DFT results

Compound  Symmetry  Theory  Average volume per atom [Å3/atom]
CsKTa2O6  Fm-3m  DFT (LDA)  12.9
Mg₂Au₂Ga  C2/m  DFT-PBEsol  18.6